{"compound": "PbCdBr2I2", "space_group": "C2/m, monoclinic", "method": "r2SCAN+D3(BJ)", "theoretical largest eigenvalue gap in the neighborhood of the Fermi level [eV]": 2.919, "theoretical E_LUMO − E_HOMO [eV]": 2.919}
{"compound": "Ir5Pt (010)", "space_group": "Cmmm, orthorhombic", "system": "11.6 Å film", "method": "PET-OMat-S (machine-learned potential)", "γ_surf [J m⁻²]": 3.0}
{"compound": "Pb5SnSe3Te3", "space_group": "Cm, monoclinic", "system": "Sn_Te[0] (site 1 of 3), 36-atom cell", "method": "LDA", "remark": "doubtful: the moment doesn't fit the electron count, so bands are partly filled on this k-mesh", "cell spin magnetic moment [Bohr magnetons]": 0.556, "highest spin moment of any atom [Bohr magnetons]": 0.184}
{"compound": "Cd6S5Se", "space_group": "R3, rhombohedral", "system": "Ga_Cd (site 1 of 4), 1 in 12", "method": "r2SCAN", "a-axis length [Å]": 7.252, "c-axis length [Å]": 20.40, "⟨d⟩ from the doped site to its 4 NNs [Å]": 2.380, "volume change per atom [%]": -0.369}